r2SCAN with HSE06 band edges run on AgNb3O8 (Ibam), O vacancy, site 8j at 0.11 0.57 0 (remark: further charges may be stable) finished: transition level (0/2+) above Ev = 2.29 eV, transition level (0/2+) below Ec = 0.75 eV